Calculated properties

monoclinic Lu-Pd-Au compound LuPd$_2$Au [C2/m, monoclinic] by HSE12s => volume 17.4 Å³/atom